Calculated properties

| Crystal | System | Theory | Remark | Result |
|---|---|---|---|---|
| Si(100)-(2×1) slab with one OH at the same end of every dimer in a row and one H at the opposite end | O atom (in OH; bonded to H, and to Si of the surface; donating an H bond to O) of reacted H2O2 (split into 2 × OH (on Si)), at a coverage of 0.85/nm² | r2SCAN on r2SCAN+rVV10 geometries | other products may be lower | Bader charge of O (ground state) -1.50 e; Bader charge of O (with the core hole, counting its charge) -0.87 e; adsorbate's gain of Bader electrons with the core hole (which overstates the charge transfer) 0.20 |
| Ga_W point defect in suspended monolayer 2H-WS2 | - | HSE06 | a charge is only barely stable | most stable charge with Fermi level in mid gap 0.00 e; highest stable charge 1 e; lowest stable charge -2 e |
| gaseous ZnMe(thf) | name: methyl(tetrahydrofuran)zinc | ωB97M-V//ωB97X-D3(BJ) | not checked against measurements | adiabatic ionization energy 4.86 eV |
| the gas-phase dissociation RhCl2 → RhCl + Cl | - | PBE0-D3(BJ)//ωB97X-D3(BJ) | not checked against measurements | bond dissociation energy at 0 K 3.22 eV |